GGA-PBEsol run on Sr3Ge2As4 (No. 14), phosphorus substitutional on arsenic (site 2 of 4), 1 in 16 finished: unit-cell parameter a = 7.586 Å, unit cell dimension b = 18.41 Å, unit-cell parameter c = 7.430 Å, avg. dopant–NN distance = 2.327 Å, volumetric strain based on volume per atom = -0.491 %
GGA-PBE run on In2PSb (P3m1) finished: unit-cell parameter a = 4.436 Å, unit-cell parameter c = 7.323 Å, density ρ = 5.088 g/cm3, mean nearest-neighbor separation = 2.659 Å, shortest interatomic contact = 2.586 Å
r²SCAN run on wurtzite indium nitride (No. 186), magnesium substitutional on indium, 1 in 18 finished: unit-cell parameter a = 3.540 Å, unit-cell parameter c = 5.710 Å, average nearest-neighbor distance at the 4-coordinate dopant site = 2.103 Å, volumetric strain based on volume per atom = -0.954 %
GGA-PBEsol run on ordered PbS0.5Se0.5 (No. 123), arsenic substitutional on sulfur, 25% As finished: unit-cell parameter a = 4.243 Å, unit-cell parameter c = 5.993 Å, average nearest-neighbor distance at the 6-coordinate dopant site = 2.988 Å, volumetric strain based on volume per atom = -0.473 %
PBE+D3(BJ) run on InSb3Te6 (Cm) (remark: doubtful: the k-mesh, or the interpolation on it, may be too coarse) finished: unit-cell parameter a = 7.430 Å, unit cell dimension b = 4.270 Å
GGA-PBE run on Co2SrAs2 (No. 139), copper substitutional on cobalt, 1 in 10 finished: unit-cell parameter a = 4.006 Å, unit-cell parameter c = 11.56 Å, average nearest-neighbor distance at the 4-coordinate dopant site = 2.416 Å, volumetric strain based on volume per atom = 0.758 %
GGA-PBE run on TaScLi2S4 (No. 10) finished: unit-cell parameter a = 6.133 Å, unit cell dimension b = 3.495 Å, unit-cell parameter c = 6.308 Å, density ρ = 4.520 g/cm3, mean nearest-neighbor separation = 2.543 Å, average distance from Ta to its 6 nearest neighbors = 2.522 Å
GGA-PBE run on Al2PAs (P3m1) finished: unit-cell parameter a = 3.963 Å, unit-cell parameter c = 6.511 Å, density ρ = 2.998 g/cm3, mean nearest-neighbor separation = 2.412 Å, average distance from Al to its 4 nearest neighbors = 2.432 Å